First-principles data

## [NbO(H$_{3}$SiO$_{4}$)(OH)$_{3}$(H$_{2}$O)]⁻ dissolved in water, distorted octahedral, singlet, ligand bound by 1 O, protonated at O ×3; ligand, in any protonation state: silicate
B3LYP-D4/C-PCM with no outer waters results
O–H distance for the bond involving the most positive hydrogen atom: 0.970 Å
zero-point energy: 296.6 kJ mol⁻¹
CN of Nb: 6

## [SbOCl(OH)$_{4}$]2− in water, singlet with an octahedral ligand arrangement
B3LYP-D4/C-PCM with no outer waters results
O–H distance for the bond involving the most positive hydrogen atom: 0.970 Å
zero-point energy: 144.7 kJ mol⁻¹
CN of Sb: 6

## [Sb(C$_{4}$H$_{3}$O$_{6}$)(OH)]⁻ dissolved in water, distorted trigonal pyramidal, singlet, ligand bound by 1 alcohol O and 1 carboxyl O, protonated at alcohol O; ligand, in any protonation state: L-tartrate
B3LYP-D4/C-PCM with no outer waters results
O–H distance for the bond involving the most positive hydrogen atom: 0.984 Å
zero-point energy: 245.8 kJ mol⁻¹
CN of Sb: 3

## [Sn(NH$_{3}$)(OH)$_{4}$(H$_{2}$O)] (solvent: water), distorted octahedral, S = 0
B3LYP-D4/C-PCM with no outer waters results
O–H distance for the bond involving the most positive hydrogen atom: 0.972 Å
zero-point energy: 299.9 kJ mol⁻¹
CN of Sn: 6

## Fe(NH$_{3}$)$_{3}$(H$_{2}$O)$_{3}$³⁺ (aq), octahedral structure, 2S + 1 = 6
B3LYP-D4/C-PCM with no outer waters results
O–H distance for the bond involving the most positive hydrogen atom: 0.973 Å
zero-point energy: 497.2 kJ mol⁻¹
CN of Fe: 6

## [Pt(NH$_{3}$)$_{3}$(H$_{2}$O)]²⁺ dissolved in water, square-planar geometry, singlet state
B3LYP-D4/C-PCM with no outer waters results
O–H distance for the bond involving the most positive hydrogen atom: 0.974 Å
zero-point energy: 378.7 kJ mol⁻¹
CN of Pt: 4

## [MoO$_{2}$(H$_{2}$PO$_{4}$)$_{2}$(OH)(H$_{2}$O)]⁻ dissolved in water, distorted octahedral, singlet, ligand bound by 2 phosphoryl O, protonated at phosphoryl O ×4; ligand, in any protonation state: phosphate
B3LYP-D4/C-PCM with no outer waters results
O–H distance for the bond involving the most positive hydrogen atom: 0.973 Å
zero-point energy: 320.2 kJ mol⁻¹
CN of Mo: 6

## [Ti(C$_{2}$H$_{5}$NO$_{2}$)(OH)$_{3}$(H$_{2}$O)$_{2}$]⁺(aq), distorted octahedral, singlet, ligand bound by 1 carboxyl O, protonated at amine N; ligand, in any protonation state: glycinate
B3LYP-D4/C-PCM with no outer waters results
O–H distance for the bond involving the most positive hydrogen atom: 0.971 Å
zero-point energy: 445.5 kJ mol⁻¹
CN of Ti: 6